Calculated properties

PBE run on BScN2 (P-4m2, No. 115) finished: hole effective mass (harmonic mean over directions) = 1.359 m_e
GFN1-xTB (tight binding) run on WMo3S8 (P-6m2, No. 187), uniaxially strained by -0.75% along [11-20] (remark: doubtful: it relaxed to a cell whose proportions differ from the given one's by over 8%) finished: hole effective mass (harmonic mean over directions) = 0.871 m_e, E_strain = 0.480 meV/atom, uniaxial stress (tension positive) = -1.173 GPa
r²SCAN+D3(BJ) run on MgSc2GeO6 (P21/c, No. 14), under an applied pressure of 15 GPa finished: hole effective mass (harmonic mean over directions) = 1.226 m_e
optB86b-vdW run on HfSiO4 (hafnium silicate) (Pmc21, No. 26) finished: hole effective mass (harmonic mean over directions) = 3.323 m_e